DFT results

Calculations on orthorhombic Ni₂Si (Pnma, No. 62) (Co₂Si prototype, b < a < c setting, pure shear stress on (010) along [001], other strains free to relax) with DFT (r2SCAN) yield a separation of the neighboring nickel atoms pulled apart most when sheared to 17.5% strain of 3.234 Å, a separation of the neighboring nickel atoms pulled apart most when sheared to 21% strain of 3.374 Å and a separation of the neighboring nickel atoms pulled apart most when sheared to 24.5% strain of 3.497 Å.